First-principles data

r2SCAN run on HfZr4C4 in I4/m, (001) surface, 9.3 Å film finished: computed band gap E_g = 0.00 eV
MACE-MPA-0+D3(BJ) (machine-learned potential) run on Hf2ZrPd4As4 in I-42m, No. 121 finished: highest zone-center phonon frequency of the computed cell = 249.6 1/cm